[DFT (r2SCAN)] HfTi₃ (P6₃/mmc): density of states within about 0.2 eV of the Fermi level = 0.917 states/eV per atom
[LAK] Ag₂AuZn (Pmm2): density of states within about 0.2 eV of the Fermi level = 0.252 states/eV per atom
[RPBE] TiSc₃N₄ (Pm3̄m): density of states within about 0.2 eV of the Fermi level = 0.170 states/eV per atom
[WC] PtNi2 (P21/m), no spin: density of states within about 0.2 eV of the Fermi level = 2.559 states/eV per atom
[DFT (LDA)] Ti4In2CN (P-3m1), -3% uniaxial strain along [11-20]: density of states within about 0.2 eV of the Fermi level = 0.417 states/eV per atom
[DFT-PBE] NbTaC₂ (R3̄m): density of states within about 0.2 eV of the Fermi level = 0.332 states/eV per atom, mean Fermi velocity = 7.526 10⁵ m/s
[DFT-PBE] NiFe (R-3m): density of states within about 0.2 eV of the Fermi level = 0.898 states/eV per atom, mean Fermi velocity = 3.466 10⁵ m/s, spin polarisation near the Fermi level = -46.27 %, largest spin moment on one atom = 2.421 μB [measured: Fe0.5Ni0.5 (alloy, Fm-3m): ordered moment 2.54 μB (single crystal, for Fe, 300 K, disordered, neutron scattering)]
[rVV10] CdSiSeTe₂ (R3m), -1.2% biaxial strain in the (0001) plane (remark: doubtful: the k-mesh, or the interpolation on it, may be too coarse): density of states within about 0.2 eV of the Fermi level = 0.455 states/eV per atom